{"compound": "tellurium-I", "system": "substitutional germanium dopant", "method": "HSE", "remark": "a further charge may be stable; this method missed its lab check", "highest thermodynamically stable charge state [e]": 0.00, "lowest thermodynamically stable charge state [e]": -2}
{"compound": "rutile titania", "system": "germanium-on-titanium substitution", "method": "HSE", "highest thermodynamically stable charge state [e]": 2, "lowest thermodynamically stable charge state [e]": 0.00}
{"compound": "tetragonal zirconium dioxide", "system": "magnesium in an interstitial position", "method": "HSE", "remark": "a lower state may be missing; a further charge may be stable; this method missed its lab check", "highest thermodynamically stable charge state [e]": 2, "lowest thermodynamically stable charge state [e]": 0.00}
{"compound": "α-silicon nitride", "system": "cadmium-on-silicon substitution, on the 6c site with 4 N neighbours at a mean 1.73 Å", "method": "r2SCAN with HSE06 band edges", "remark": "a further charge may be stable", "highest thermodynamically stable charge state [e]": 0.00, "lowest thermodynamically stable charge state [e]": -2}
{"compound": "romarchite (stannous oxide)", "system": "phosphorus-on-oxygen substitution", "method": "r2SCAN+rVV10 with HSE06 band edges", "remark": "this method missed its lab check", "highest thermodynamically stable charge state [e]": 0.00, "lowest thermodynamically stable charge state [e]": -1}
{"compound": "Si2ON2", "space_group": "Cmc21", "system": "P on N's site", "method": "r2SCAN with HSE06 band edges", "remark": "a further charge may be stable", "highest thermodynamically stable charge state [e]": 1, "lowest thermodynamically stable charge state [e]": -2}
{"compound": "monoclinic HfO2", "space_group": "P21/c", "system": "Si on Hf's site", "method": "r2SCAN with HSE06 band edges", "remark": "the carriers may be the host's own; a charge may not be stable", "highest thermodynamically stable charge state [e]": 4}
{"compound": "InAl7N8", "space_group": "Cm", "system": "yttrium-on-aluminum substitution, an ordered alloy, on the 2a site with 4 N neighbours at a mean 1.91 Å", "method": "r2SCAN with HSE06 band edges", "remark": "a further charge may be stable", "highest thermodynamically stable charge state [e]": 1, "lowest thermodynamically stable charge state [e]": 0.00}
{"compound": "gamma-indium monoselenide", "space_group": "R3m", "system": "iodine-on-selenium substitution, on the 3a site with 3 In neighbours at a mean 2.65 Å", "method": "r2SCAN+rVV10 with HSE06 band edges", "remark": "this method missed its lab check", "highest thermodynamically stable charge state [e]": 1, "lowest thermodynamically stable charge state [e]": 0.00}
{"compound": "rutile stannic oxide", "system": "carbon-on-tin substitution", "method": "r2SCAN with HSE06 band edges", "remark": "a further charge may be stable", "highest thermodynamically stable charge state [e]": 1, "lowest thermodynamically stable charge state [e]": 0.00}
{"compound": "ZnInGaO4 (indium gallium zinc oxide)", "space_group": "R3m", "system": "hydrogen-on-oxygen substitution, on the 3a site with 1 Ga + 3 Zn neighbours at a mean 1.98 Å", "method": "r2SCAN with HSE06 band edges", "remark": "a further charge may be stable; this method missed its lab check", "highest thermodynamically stable charge state [e]": 1, "lowest thermodynamically stable charge state [e]": 0.00}
{"compound": "zinc-blende InP", "space_group": "F-43m", "system": "I on P's site", "method": "DD-RSH-CAM", "highest thermodynamically stable charge state [e]": 2, "lowest thermodynamically stable charge state [e]": 0.00}
{"compound": "ZnTe (zinc telluride)", "system": "chlorine in an interstitial position", "method": "DD-RSH-CAM", "remark": "a lower state may be missing; this method missed its lab check", "highest thermodynamically stable charge state [e]": 1, "lowest thermodynamically stable charge state [e]": -1}
{"compound": "GaAl7N8", "space_group": "Cm", "system": "zirconium-on-gallium substitution, an ordered alloy", "method": "HSE", "remark": "a lower state may be missing; a further charge may be stable; this method missed its lab check", "highest thermodynamically stable charge state [e]": 1}
{"compound": "ferroelectric LiNbO3", "space_group": "R3c", "system": "As on O's site", "method": "HSE", "remark": "a further charge may be stable; not checked against measurements", "highest thermodynamically stable charge state [e]": 3, "lowest thermodynamically stable charge state [e]": -1}
{"compound": "2H-MoS2", "space_group": "P63/mmc", "system": "Re on Mo's site", "method": "DD-RSH-CAM", "highest thermodynamically stable charge state [e]": 1, "lowest thermodynamically stable charge state [e]": 0.00}
{"compound": "HfSiO4 (hafnium orthosilicate)", "space_group": "I41/amd", "system": "molybdenum-on-hafnium substitution", "method": "r2SCAN with HSE06 band edges", "remark": "a further charge may be stable", "highest thermodynamically stable charge state [e]": 2}
{"compound": "bixbyite indium(III) oxide", "system": "tantalum-on-indium substitution, on the 24d site with 6 O neighbours at a mean 2.19 Å", "method": "r2SCAN with HSE06 band edges", "remark": "a further charge may be stable", "highest thermodynamically stable charge state [e]": 2, "lowest thermodynamically stable charge state [e]": 0.00}
{"compound": "B-tantala", "space_group": "C2/c", "system": "carbon in an interstitial position", "method": "HSE", "remark": "a lower state may be missing; a further charge may be stable; this method missed its lab check", "highest thermodynamically stable charge state [e]": 4, "lowest thermodynamically stable charge state [e]": -2}
{"compound": "h-boron nitride", "space_group": "P63/mmc", "system": "silicon-on-boron substitution", "method": "r2SCAN+rVV10 with HSE06 band edges", "remark": "this method missed its lab check", "highest thermodynamically stable charge state [e]": 1, "lowest thermodynamically stable charge state [e]": -1}
{"compound": "MgAl2O4 spinel", "space_group": "Fd-3m", "system": "Ba on Mg's site", "method": "DD-RSH-CAM", "remark": "a further charge may be stable", "highest thermodynamically stable charge state [e]": 4, "lowest thermodynamically stable charge state [e]": 0.00}
{"compound": "cubic STO", "system": "tin-on-strontium substitution", "method": "DD-RSH-CAM", "remark": "a further charge may be stable", "highest thermodynamically stable charge state [e]": 2, "lowest thermodynamically stable charge state [e]": 0.00}
{"compound": "InAs (indium(III) arsenide)", "system": "boron-on-arsenic substitution", "method": "DD-RSH-CAM", "remark": "a further charge may be stable; this method missed its lab check", "highest thermodynamically stable charge state [e]": 0.00}
{"compound": "MgO (magnesia)", "system": "fluorine-on-oxygen substitution", "method": "DD-RSH-CAM", "remark": "a further charge may be stable; this method missed its lab check", "highest thermodynamically stable charge state [e]": 1, "lowest thermodynamically stable charge state [e]": -1}
{"compound": "C-type yttria", "system": "bismuth-on-yttrium substitution, on the 8a site with 6 O neighbours at a mean 2.28 Å", "method": "DD-RSH-CAM", "remark": "a further charge may be stable", "highest thermodynamically stable charge state [e]": 2, "lowest thermodynamically stable charge state [e]": -2}
{"compound": "Ge4Se3S", "space_group": "P-1", "system": "fluorine-on-sulfur substitution, an ordered alloy", "method": "r2SCAN+rVV10 with HSE06 band edges", "remark": "this method missed its lab check", "highest thermodynamically stable charge state [e]": 1, "lowest thermodynamically stable charge state [e]": -1}
{"compound": "2H-tungsten diselenide", "space_group": "P63/mmc", "system": "tin-on-tungsten substitution", "method": "r2SCAN+rVV10 with HSE06 band edges", "highest thermodynamically stable charge state [e]": 1, "lowest thermodynamically stable charge state [e]": -2}
{"compound": "Si (silicon)", "system": "substitutional manganese dopant", "method": "r2SCAN with HSE06 band edges", "remark": "this method missed its lab check", "highest thermodynamically stable charge state [e]": 1, "lowest thermodynamically stable charge state [e]": -1}
{"compound": "AlAs (aluminum arsenide)", "system": "zirconium-on-aluminum substitution", "method": "HSE", "remark": "a further charge may be stable; this method missed its lab check", "highest thermodynamically stable charge state [e]": 1, "lowest thermodynamically stable charge state [e]": 0.00}
{"compound": "zinc-blende AlP", "space_group": "F-43m", "system": "interstitial C", "method": "HSE", "remark": "a lower state may be missing; a charge may not be stable; this method missed its lab check", "highest thermodynamically stable charge state [e]": 2, "lowest thermodynamically stable charge state [e]": -2}
{"compound": "GaAs (gallium(III) arsenide)", "system": "boron in an interstitial position", "method": "r2SCAN with HSE06 band edges", "remark": "a lower state may be missing", "highest thermodynamically stable charge state [e]": 1, "lowest thermodynamically stable charge state [e]": -1}
{"compound": "monoclinic arsenic selenide", "space_group": "P21/c", "system": "chlorine in an interstitial position", "method": "DD-RSH-CAM", "remark": "a lower state may be missing; this method missed its lab check", "highest thermodynamically stable charge state [e]": 1, "lowest thermodynamically stable charge state [e]": -1}